Calculated properties

Calculations on SrMgGa2Si (strontium magnesium gallium silicide) (Imm2) with DFT-r2SCAN yield a permittivity at 633 nm (ε1) of 10 and a permittivity at 633 nm (ε2) of 21.